First-principles data

Task: estimate the r²SCAN result for Na2Li2Zn2Se3S [Cm].
Answer: polycrystalline longitudinal sound velocity 4.261 km s⁻¹, shear sound speed (polycrystalline) 2.449 km s⁻¹ and Debye temperature derived from elastic moduli 297.5 K